compound, system, functional, remark, ¹⁷O C_Q [MHz]
InGaZnO4 in a low-density amorphous state at 5.24 g/cm³, "O atom (bonded to 2 Ga and 1 Zn; to 2 Ga and 2 Zn without the defect; 3.96 Å from the defect) at interstitial H (charge -1; as H on metal; nearest metals In at 1.8 Å, In at 1.9 Å, Zn at 2.8 Å, Zn at 3.0 Å and Zn at 3.3 Å)", HSE06 on r2SCAN geometries, such values missed their lab check; a learned potential made the glass; usually not the lowest form at this charge; includes a lasting rearrangement of the glass, 5.67